First-principles data

OSG (SiCOH) with one methyl group per three Si atoms (modeled as Si30C10O55H30), reaction Si-O + H2S → Si-SH + H-O of one molecule with one Si-O bond, scission of a representative 1.62 Å bond, with 4 O around the attacked silicon and 2 Si subtending 136° at the leaving oxygen | r2SCAN+rVV10 (remark: the glass is a bond-switching model; the highest of 2 saddles; rough, as the saddle's unstable mode wasn't resolved) | zero-point correction to the transition-state energy (relative to the free gas and the empty glass) 0.12 eV
Si32C16O48H32 model of organosilicate glass (SiCOH) in which one bridge in four is CH2, reaction Si-O + H2S → Si-SH + H-O of one molecule with one Si-O bond, at one Si–O–Si linkage of 135°, 1.64 Å breaking bond selected for a low-energy saddle point, target Si bonded to 3 O and 1 C, leaving O to 2 Si | r2SCAN+rVV10 (remark: the glass is a bond-switching model; rough, as the saddle's unstable mode wasn't resolved) | zero-point correction to the transition-state energy (relative to the free gas and the empty glass) 0.09 eV